DFT results

## α-cristobalite SiO2(101) at a hydroxyl coverage of 4.9 nm⁻² (one OH per silanol Si), reaction Sn-O-H* + SiMe3(NMe2) → Sn-O-SiMe3* + HNMe2 (next cycle's ligand exchange; following O-H* + SnCl4 → O-SnCl3* + HCl and then O-SnCl3* + H2O → O-SnCl2(OH)* + HCl and then O-SnCl2(OH)* + H2O → O-SnCl(OH)2* + HCl and then O-SnCl(OH)2* + H2O → O-Sn(OH)3* + HCl; the grafted Sn is bonded to one O and one OH of the surface), 1.63 nm² supercell
r2SCAN+rVV10 results
remark: this method missed its lab check on barriers; a barrierless path may exist; a higher saddle may lie on the way; the reference surface relaxed to a lower form; the saddle covers only a later part of the step; the saddle covers only part of the step; the starting fragment isn't quite the equation's
reverse barrier (from the adsorbed products): 0.72 eV